{"compound": "diamond-cubic germanium", "system": "nitrogen–oxygen defect pair (N_Ge–O_i), at the measured lattice, charge -1, C1 symmetry, local vibrational mode: the 2nd highest of 4", "method": "HSE06", "harmonic wavenumber (64-site cell, one k-point) [cm-1]": 675}
{"compound": "OH-terminated α-cristobalite SiO2(101) with 4.9 single Si-OH groups per nm²", "system": "band of the bend of CH bonded to two C and Hf (the 2nd highest in wavenumber of 6 such; 2 modes per cell) at the reacting site after the step O-H* + HfCp2Cl2 → O-Hf(C5H5)2Cl* + HCl, 1.6 nm² supercell", "method": "PBEsol", "remark": "not checked against measurements; the product may have lower forms; rough, from few k-points", "infrared intensity (per cell, summed over both in-plane directions) [km/mol]": 1.4}